Computed values

We ran MACE-MPA-0 (machine-learned potential) on tetragonal Pt2CoSc3 in #123 and found that its enthalpy of formation is -0.95 eV atom⁻¹.

When tetragonal SbGaO3 in #99 is calculated with MS2, the directionally averaged hole effective mass (harmonic mean) is 0.536 m_e.

When cubic Zn4RuLu in #216 is calculated with rMS-RPBEl, the V/N is 15.1 Å^3/atom.

We ran r2SCAN on rhombohedral nickel monoxide in #166 (+1.5% strain along the [1-100] axis, no transverse cell relaxation) (remark: doubtful) and found that its directionally averaged hole effective mass (harmonic mean) is 1.095 m_e. In experiments on unstrained NiO (rocksalt, Fm-3m), the hole mass is 6 m_e.

When monoclinic SnMnSe4 in #10 (90-degree spiral spin configuration) is calculated with LDA (remark: doubtful), the energy relative to the solution from a ferromagnetic initial guess is 4.174 meV per Mn atom.

When Mn2GeIn in P4/mmm is calculated with RPA@PBEsol (remark: doubtful: it includes the strain energy of another functional's geometry), the enthalpy of formation is 0.09 eV atom⁻¹.

We ran MS0 on cubic krypton in #225 (under 1 GPa pressure) and found that its electron effective mass is 0.46 m_e. Experiment gives Kr (solid, Fm-3m) at ambient pressure an electron mass of 0.5 m_e (from Wannier series of methyl iodide impurity, impurity absorption spectra).

When orthorhombic Au5Os2Si in #55 is calculated with PBEsol, the electronic density of states near the Fermi level (within about 0.4 eV) is 0.597 states/eV per atom.

When rhombohedral ordered In0.5Ga0.5N in #160 ([11-20]–[1-100] shear strain: +1.2%) is calculated with r2SCAN, the E_strain is 0.513 meV/atom and the shear stress is 1.006 GPa.

We ran MACE-MPA-0 (machine-learned potential) on Cr2GaN in R3m and found that its lowest zone-centre optic mode frequency (negative when imaginary) is 97.85 cm-1.

We ran r²SCAN-L on cubic AlFe2Re in #216 (same cell size and shape as MnFe2Al) and found that its net magnetic moment μ is 0.91 μB per atom.

We ran MACE-MPA-0 (machine-learned potential) on tetragonal ordered In0.8Ga0.2N in #87 (-1.6% [100] uniaxial strain) and found that its E_strain is 2.148 meV/atom and its σ (uniaxial, tension positive) is -3.549 GPa.

We ran LDA on orthorhombic Ni2PdPt2Fe3 in #47 and found that its net magnetic moment μ is 1.37 μB per atom.

When SrLi4Ge3 in P4/mmm is calculated with HSE06 (remark: without LO-TO splitting), the top zone-centre optical mode is 362 cm-1.

When YS2 in C2/m (on the lattice of LuS2) is calculated with PBEsol, the Debye temperature from elastic constants is 341.6 K.

We ran LDA on cubic double perovskite strontium aluminum tantalate and found that its theoretical lowest direct band-gap energy E_dir is 3.642 eV.